Simulation summary

| Formula | Symmetry | Functional | Remark | Alloy formation enthalpy from the Cm parent compounds Hf2ZrS6 and Hf2ZrSe6 [meV atom⁻¹] |
|---|---|---|---|---|
| Hf2ZrSe4S2 | Cm, No. 8 | optB88-vdW | doubtful: it includes the strain energy of another functional's geometry | 6.105 |